Simulation summary

formula, symmetry, case, theory, remark, enthalpy relative to the I4/mmm structure [meV/atom]
HgI, P6_3mc, pressure: 0.5 GPa, DFT-LDA, doubtful: it includes the strain energy of another functional's geometry, 302.1
KrF2, P42/mnm, at 4 GPa, r2SCAN+D4, -, 50.37